DFT results

| compound | space group | method | result |
|---|---|---|---|
| hexagonal ScFeGe | P6̄2m, #189 | r²SCAN | ρ 5.87 g/cm³; E_hull (compound itself excluded from the hull) 23 meV per atom; atomization energy per atom 4.76 eV per atom; DOS at the Fermi level 0.24 per eV per atom |
| Hf₅Ge₃(101̄0) [P6₃/mcm] on a Hf(0001) [P6₃/mmc] substrate | - | r2SCAN+rVV10 | work of separation (WoS) 3.90 J/m²; minimum atom–atom distance between film and substrate 2.78 Å; contact potential difference -0.836 eV |
| K(110)–Ta-terminated ε-Fe2N-type Ta₂N(0001) interface | - | r2SCAN+rVV10 | interfacial cleavage energy 1.26 J/m²; effective work of adhesion min(W_sep, 2γ_metal) 0.265 J/m²; contact angle 0 degrees; equilibrium interface separation deq 3.16 Å |
| LaAlO₃(110) [Pm3̄m] on a Bi₄Si₃O₁₂(110) [I4̄3d] substrate | - | r2SCAN+rVV10 | work of separation (WoS) 1.36 J/m²; minimum atom–atom distance between film and substrate 1.88 Å; interface dipole Δ 0.801 eV |
| HfSi₂/Ge(100) interface | - | r²SCAN | interfacial energy γ 0.776 J/m² |
| NbSb₂(101̄) [C2/m] on a Bi(011̄2) [R3̄m] substrate | - | r2SCAN+rVV10 | work of separation (WoS) 0.578 J/m²; minimum atom–atom distance between film and substrate 3.04 Å; contact potential difference 0.853 eV |
| LiTl(110) [Pm3̄m] on a Cu(100) [Fm3̄m] substrate, lattice match 4 | - | r2SCAN+rVV10 | work of separation (WoS) 2.09 J/m²; minimum atom–atom distance between film and substrate 2.60 Å; contact potential difference -0.992 eV |
| Pm-3m SrTiO3(100) on Cmc21 Bi2SiO5(100), fit 2 | - | r2SCAN+rVV10 | minimum atom–atom distance between film and substrate 1.96 Å; interface dipole Δ 1.18 eV |